Computed values

r2SCAN+rVV10 gives a surface O atom (bonded to 3 Al; 1.3 Å below the adsorbate-free surface's top heavy atom) beside intact adsorbed PH3 on bare amorphous Al2O3 (coverage 0.90 per nm²) (remark: one small patch, and a learned potential made the glass) a minimum O–Al bond length of 1.71 Å and a max. O-Al bond distance of 2.04 Å. optB88-vdW on rev-vdW-DF2 geometries gives an ordered monolayer of the amine C12H27N (R-NH2 → RNH2*, R = dodecyl) on bare Rh(111) (4.02 molecules per nm², 1 per cell) (remark: this kind of calculation missed its lab check; such changes were mostly too negative; noisy by about 0.05 eV) a Φ$_{coated}$ − Φ$_{uncoated}$ of -2.87 eV. DFT-r2SCAN gives Au at the coincidence boundary between Mo (001) and TiN (001) (substituting for Mo 1.8 Å from the interface plane, one solute atom per 0.79 nm², matched at 8:9 surface cells, rotated by 45°, TiN strained by -0.7% and -0.7%) (remark: not checked against measurements; an idealized interface, with no sites tried inside the TiN) a segregation energy ΔE$_{seg}$ from a bulk Mo substitutional site (negative if bound) of -2.73 eV. HSE06 on r2SCAN geometries gives a Ga atom (bonded to 5 O; 3.89 Å from the defect) at an O vacancy with one H 3.9 Å away (charge -1; as H on metal; the missing O was bonded to 2 Ga and 2 Zn; the metals nearest to the vacant site are Ga at 1.4 Å, Ga at 1.7 Å, Ga at 2.1 Å, Ga at 3.0 Å and Ga at 3.6 Å) in amorphous oxide of Ga and Zn in the atomic ratio 5:1 (remark: such values missed their lab check; a learned potential made the glass; metals trap two of the electrons) a C_Q (e²qQ/h) of ⁷¹Ga of 14.0 MHz.